When MoO2I adsorbed on Si-terminated tetragonal MoSi2(112) is calculated with rev-vdW-DF2 (remark: the surface itself rearranges), the shortest bond from adsorbate Mo to surface Si is 2.56 Å, the shortest bond from adsorbate Mo to surface Mo is 3.28 Å, the shortest bond from adsorbate O to surface Si is 1.68 Å, the Mo-I bond length within the adsorbate is 2.77 Å and the longest Mo-O bond length within the adsorbate is 1.94 Å.